## surface-hydroxylated m-HfO2(-111) (2.3 OH_t and 2.3 OH_br per nm²), surface Hf atom (bonded to 6 O, and to O of the adsorbate; 1.8 Å below the adsorbate-free surface's top heavy atom) beside intact adsorbed H2O, coverage 0.76 per nm²
PBEsol ΔSCF on r2SCAN+rVV10 geometries results
remark: its lab check passed, but had no case like this; its calibration, in a metal, may not carry over; less sure for a transition metal in a compound
Hf 4f7/2 XPS peak position on a binding-energy scale zeroed at the adsorbate-free surface's vacuum level and calibrated with one measured line: 21.12 eV